Calculated properties

Crystal, Symmetry, Case, Method, Remark, Result
"hydroxylated wurtzite ZnO(10-10), with 3.0 terminal OH, 3.0 bridging OH and 3.0 H2O per nm²", -, "N atom (in C6H18N3Sn; bonded to 2 C and Sn; accepting an H bond from O) of the adsorbed product of the step O-H* + Sn(NMe2)4 → O-Sn(NMe2)3* + HNMe2, coverage 0.75 per nm²", HSE06 ΔSCF on r2SCAN+rVV10 geometries, not checked against measurements; the product may have lower forms, core-level N 1s binding-energy shift (relative to N bonded to 2 C and Sn in gaseous Sn(NMe2)4) -0.30 eV
bare Cu(111), -, "band of the antisymmetric N-C stretch of CH3 bonded to N (mixed with the rock of CH3 bonded to N; the higher in wavenumber of 2 such; one mode per cell) at the reacting site after the step SiMe3(NMe2) → SiMe3* + NMe2*, 0.9 nm² cell", rev-vdW-DF2, not checked against measurements; the product may have lower forms, "infrared intensity (per cell, field normal to the surface) 0.0 km/mol"
gaseous PH(NEtMe)2, -, name: bis(ethylmethylamino)phosphine, ωB97M-V//ωB97X-D3(BJ), not checked against measurements, vertical ionization energy 7.98 eV; adiabatic ionization energy 7.24 eV
gas-phase dissociative electron attachment e⁻ + ZnMe(iBu) → ZnMe⁻ + iBu, -, -, CCSD(T)//ωB97X-D3(BJ), not checked against measurements, thermochemical threshold energy at 0 K 2.30 eV
4H-carborundum, -, "Ga(Si)–As(Si), 4H polytype, charge 0, on the Si site with 4 C at 1.88 to 1.89 Å and the Si site with 4 C at 1.89 to 1.90 Å, atom: Ga with 4 C at 1.99 to 2.01 Å, part of the defect", PBEsol ΔSCF on r2SCAN geometries, "such values missed their lab check, which had only other elements", core-level Ga 2p binding-energy shift (relative to Ga on Si's site at charge -1) 0.43 eV
Hf monomer on Os(0001), -, -, transition-state theory on PBEsol with r2SCAN+rVV10's prefactor, the same calculation in r2SCAN+rVV10 missed its lab check on barriers, rate per path of hopping in the easiest direction (25 °C) 69000 s⁻¹; rate per path of hopping in the easiest direction (100 °C) 2.2e+06 s⁻¹; rate per path of hopping in the easiest direction (250 °C) 1.1e+08 s⁻¹; rate per path of hopping in the easiest direction (400 °C) 9.8e+08 s⁻¹
BN, F-43m, "Mn on B's site, charge +2, spin 1, about Td symmetry, nucleus: B with 4 N at 1.56 to 1.58 Å, 4.44 Å from the atom with the most spin, mean of 12 alike", r2SCAN on HSE06 geometries, -, quadrupole coupling eQVzz/h of ¹¹B 0.31 MHz; net spin on the atom (in its Voronoi cell) 0.000 electrons
"aqueous-phase rupture of the Ta–O linkage in TaO(OH)2-OTaO(OH)2, a cluster mimicking Ta2O5, by a pair of HF molecules", -, "pathway with the new ligand coordinating to the metal first, 3 additional explicit waters, preformed etchant complex at 1 mol/L", PBE0-D3(BJ)/SMD//B3LYP-D4, "this method missed its lab check; includes the metal's uptake of water; the metal may hold too few waters; forms with a further bridge, which can be much lower, were left out", "Gibbs energy of the third intermediate relative to the separated reactants (with the bond whole and a new group other than water on the metal, 25 °C) -115.8 kJ/mol"